(11$\bar{2}$0)-oriented ordered Ge$_{0.25}$Si$_{0.75}$ surface in P3m1, 5.8 Å thick hydrogen-passivated film | MACE-MPA-0 (machine-learned potential) | surface energy referenced to the bulk and molecular H$_2$: 0.093 J/m^2
ordered Pt$_5$TlAs$_{0.5}$P$_{0.5}$ in Pmmm, neutral Pt self-interstitial, relative to the pure elements, supercell of 28 atoms | DFT (PBEsol) | energy of formation: 2.6 eV